r²SCAN gives an O atom (bonded to 2 In and 2 Ga; 3.53 Å from the defect) at an O vacancy holding one H (charge +1; as H on metal; the missing O was bonded to 2 In and 2 Ga; nearest metals Ga at 2.1 Å, In at 2.2 Å, Ga at 2.4 Å, In at 2.9 Å and In at 3.4 Å) in amorphous In-Ga-O with In:Ga = 1:1 (remark: not checked against measurements; a learned potential made the glass; the structure isn't a minimum in HSE06; without the cell's charged background, about 0.2 eV higher per unit of positive charge; with the core hole its sign may differ) an O 1s BE shift (initial state only) vs. mean O BE of the defect-free film of 0.56 eV and an initial-state oxygen 1s core-electron binding energy minus that of the same atom without the defect of 0.12 eV.
r²SCAN predicts that Mg on the Ti site at the (131) twin boundary in C54 TiSi2 (areal solute density 1/0.73 nm⁻², indices referred to a cell with a < b < c) (remark: not checked against measurements; may depend strongly on the coverage) has a solute-induced change in the work of separation per solute atom in the Rice-Wang model, solute staying where cleavage leaves it (negative = embrittling) of -0.63 eV, a ΔW_sep (solute at its as-cleaved surface site) of -0.14 J/m2 and a surface segregation energy from a substitutional site in bulk TiSi2, solute left at its as-cleaved site (negative if bound) of -1.13 eV.
r2SCAN on HSE06 geometries gives a pair made of a Si substitutional on Zr and the O self-interstitial in monoclinic ZrO2 (charge +1, spin 1/2, about C1 symmetry, nucleus: Zr with 7 O at 2.06 to 2.25 Å, 3.01 Å from the atom with the most spin) (remark: the isotropic part lacks core polarization; in a test radical the isotropic part was over 25% off the all-electron value) an axial hyperfine parameter b of ⁹¹Zr (defined by A∥ = a + 2b) of -2.06 MHz.
r2SCAN+rVV10 predicts that a gain peak (mostly the symmetric C-H stretch of CH3 bonded to O) in the infrared difference spectrum (after less before, reacting groups only, field normal to the surface, 20 cm-1 line width) of the step Hf-O-H* + Ti(OMe)4 → Hf-O-Ti(OMe)3* + MeOH (earlier: HfCl4 binds at O-H and loses Cl as HCl, then H2O replaces the grafted group's Cl with OH, releasing HCl (three times)) on hydroxylated (101) face of α-cristobalite SiO2 with 4.9 OH nm⁻² present as single silanols (A_cell = 1.6 nm²) (remark: not checked against measurements; the product may have lower forms) has an IR intensity gained per cell (single-line equivalent at equal height) of 41 km/mol.
r2SCAN-D4/SMD//B3LYP-D4 predicts that the aqueous cleavage of the Si-O bond of Si(OH)F2-OSiH3 (a cluster model of SiO2) by water (4 further explicit waters, in pure water, associative path) (remark: this method missed its lab check; in ωB97M-V/SMD it lies below a neighboring minimum, so is no barrier from that side) has a fourth transition-state free energy with respect to infinitely separated reactants (silicon–oxygen bond cleavage, 25 °C) of 33.9 kJ mol⁻¹.
PBE0-D3(BJ)//ωB97X-D3(BJ) gives the gas-phase protolysis Rh(EtCp)(chd) + HBr → Rh(chd)Br + EtCpH (EtCpH: 1-ethylcyclopentadiene, chd: 1,3-cyclohexadiene) (remark: the same calculation in ωB97M-V missed its lab check on activation energies; the saddle lies below the separated products) a 298 K activation enthalpy for the singlet channel measured from the separated-reactant asymptote of 44.7 kJ mol⁻¹.
HSE06 predicts that a pair made of a Mo substitutional on In and the O self-interstitial in bixbyite In2O3 [Ia-3] (charge 0, spin 1/2, on the In site with 6 O at a mean 2.19 Å, about C1 symmetry, nucleus: In with 6 O at 2.13 to 2.24 Å, 3.42 Å from the atom with the most spin) (remark: the isotropic part lacks core polarization) has an A_iso(¹¹⁵In) of 176 MHz and a ¹¹⁵In anisotropic HF coupling A_aniso (A∥ = A_iso + 2A_aniso) of 3.02 MHz.
RPBE//r2SCAN+rVV10 predicts that the reaction Ga(acnac)* + 2 F* → Ga vacancy + GaF2(acnac)(g) (acnac = 4-iminopent-2-en-2-olate) at a top Ga atom (originally bonded to 5 F) on GaF3(01-12) at its fivefold site (2.01 nm² cell) (remark: not checked against measurements) has an E_des of the etch product of 1.74 eV.
LC-ωPBE gives a Si dangling bond (three O back bonds) near the interface of SiO2 with the polar faces of 4H-SiC (4.6 Å into the amorphous SiO2 from interface 1, the Si face, (0001), of 4H-SiC against SiO2, total charge 0, reaction: Si• + H2S → Si-SH + H) (remark: one path at one site in one model; an end point may not be fully relaxed; not checked against measurements) an E_TS − E_FS of 0.20 eV.
r²SCAN gives a pair made of a Ga substitutional on Si and a F interstitial in 4H-SiC (4H polytype, charge 0, Cs symmetry, atom: the defect's F, with 1 C and 1 Ga as neighbours) an on-site IFC along the stiffest principal axis (rest of the lattice fixed) of 40.3 eV/Å², a second-largest eigenvalue of the single-atom Hessian (all other atoms frozen) of 7.00 eV/Å² and an on-site IFC (softest axis, other atoms fixed) of 2.19 eV/Å².
HSE06 gives a P substitutional on O in alpha-NbO2 [I4_1/a] (site 16f (3 Nb, ⟨d⟩ = 2.04 Å), chemical potentials of the pure elements) (remark: not checked against measurements) a charge-state 0 formation energy (E_F at the VB maximum) of 6.29 eV.
PBEsol on HSE06 geometries predicts that a pair made of a Zn substitutional on Ga and a Zn substitutional on Ga in wurtzite GaN [P6_3mc] (charge 0, spin 1, about Cs symmetry, nucleus: Ga with 4 N at 1.93 to 1.95 Å, 1.93 Å from the atom with the most spin) (remark: probably depends on the cell's size; the sign means little, as η is near 1) has a ⁶⁹Ga quadrupole coupling constant of 4.59 MHz.
r2SCAN+rVV10 gives Y,Si-codoped m-ZrO2 (P21/c), 12.5% Y and 6.25% Si per cation site, compensating V_O on 3.12% of O sites (zero stress, one Zr26Y4Si2O62 special quasirandom structure (SQS)) (remark: the monoclinic phase is strongly distorted) a ⟨ε^S⟩, static relative permittivity of 19.3, a lowest principal clamped static permittivity ε^S of 16.6, an intermediate principal low-frequency dielectric constant at constant strain, ionic plus electronic of 19.0 and a greatest principal value of the static relative permittivity tensor at zero strain change of 22.2.
HSE06 ΔSCF on r2SCAN geometries gives a pair made of a Ca substitutional on Hf and a S substitutional on O in monoclinic HfO2 (charge -2, on the O site with 3 Hf at 2.04 to 2.14 Å, atom: S with 4 Hf at 2.37 to 3.13 Å, 8 O at 2.66 to 3.04 Å and 1 Ca at 2.70 Å, part of the defect) (remark: such values missed their lab check, which had only other elements) a S 2p core-level binding energy shift relative to substitutional S on the O site in charge state 0 of -0.66 eV.
optB88-vdW//rev-vdW-DF2 gives MoO2(acac)2 adsorbed on Mo(321) precovered with 7.8 O per nm² (1.67 nm² cell, acac: acetylacetonate) (remark: the same calculation in rev-vdW-DF2 missed its lab check on clean surfaces; an adsorbed state may be short-lived; it binds differently on the clean surface) a ΔE_ads relative to the clean surface (positive = weaker adsorption) of 3.12 eV.
r²SCAN predicts that vacant O site near the boundary between non-crystalline La2O3 and non-crystalline SiO2 (2-coordinated site (all Si) in a-SiO2, 4.6 Å away from interface 2, E_F at the top of the a-La2O3 valence band, μ set by molecular O2) (remark: one site in one model; includes a wider rearrangement of the stack; not converged with the cell's size; not checked against measurements) has a defect formation energy in charge state +1 of 5.92 eV.